Simulation summary

orthorhombic AlPdZr [Cmcm, no. 63] was studied in DFT (r2SCAN), where its volume equals 18 Å³/atom.
Hf5Rh2In4 [Pbam] was studied in DFT (r2SCAN), where its field gradient Vzz (Rh) equals 9.06 ×10²¹ V/m² and its field gradient's asymmetry (Rh) equals 0.40.
Within DFT (r2SCAN), monoclinic AuBiO2 [P2_1/m, no. 11] is found to have a nearest neighbours (Au–O) of 2.02 Å and a nearest neighbours (Bi–O) of 2.18 Å.
monoclinic C7H17Br2MnNO4 [P2_1, no. 4] was studied in hybrid DFT (HSE06), where its calculated band gap equals 5.1 eV.